Simulation summary

crystal  space group  theory  density ρ [g cm⁻³]  average nearest-neighbor distance ⟨dNN⟩ [angstrom]  lattice parameter a [angstrom]  unit-cell parameter c [angstrom]  average of the 12 shortest interatomic distances from the Al site [angstrom]
rhombohedral AlNi2Co  #166  DFT-r2SCAN  7.429  2.476  2.573  23.77  2.524